Formula	Space group	Case	Method	Remark	Energy of substitution [eV]
Zr3AgZn2	P4/mmm	substitutional hafnium on the zirconium site (13-fold site), 1 in every 12 substituted	WC	doubtful: it includes the strain energy of another functional's geometry	0.10
open-framework Si (Si24)	Cmcm	substitutional vanadium dopant (site 2 of 3), 1 in every 36 substituted	r²SCAN	-	2.57
Ni3ZnSi2	P6/mmm	substitutional palladium on the nickel site, 1 in every 18 substituted	r²SCAN	-	0.23
L12 VCo3	-	substitutional ruthenium on the vanadium site, 1 in every 8 substituted	r²SCAN+SOC	-	1.98
SrNi3Al2	P6/mmm	Zn substituting for Al, 1 in 12	r²SCAN+SOC	-	0.63
CdCo2F6	P-31m	substitutional gallium on the cobalt site, 1 in every 6 substituted	BLYP	doubtful: it includes the strain energy of another functional's geometry	-1.02
AgCu	P4mm	substitutional gold on the silver site (site 2 of 5), 1 in every 20 substituted	PET-OMat-S (machine-learned potential)	-	-0.32
HfZr4NbN6	P3m1	substitutional hydrogen on the nitrogen site (site 6 of 6), 1 in every 18 substituted	r²SCAN	-	1.92